According to r²SCAN, defect complex of an oxygen vacancy and an added fluorine atom near the a-Al2O3/a-SiO2 heterointerface (2.6 angstroms inside the Al2O3 (amorphous) from interface 1) (remark: one site in one model; a metastable level in HSE06; the glass itself may hold the carrier; the same calculation in HSE06 missed its lab check) has an Et − Ev (+1/0), a-Al2O3 of 4.09 eV.

According to HSE, the Ga_As substitutional defect near the Al2O3/In0.5Ga0.5As(001) interface (cation-terminated In0.5Ga0.5As face) (interface 2: lower cation-terminated In0.5Ga0.5As(001) against Al2O3, depth in In0.5Ga0.5As: 4.7 Å, nearest neighbors of site: 2 Ga + 2 In) (remark: one site in one model; one charge is only metastable; not converged with the cell's size; this method missed its lab check) has an Et − Ev (+1/0), a-Al2O3 of 1.88 eV and a trap level (+1/0) below EC of a-Al2O3 of 3.55 eV.

At the HSE level, Ga on As's site near the interface of Al2O3 on As-terminated GaAs(001) (1.5 Å into the GaAs from interface 2, the lower As-terminated (001) face of GaAs against Al2O3, at a site bonded to 1 Al + 1 As + 2 Ga) (remark: one site in one model; a metastable level; includes a wider rearrangement of the stack; not converged with the cell's size; this method missed its lab check) shows an Et − Ev (+1/0), a-Al2O3 of 3.99 eV and a trap level (+1/0) below EC of a-Al2O3 of 1.45 eV.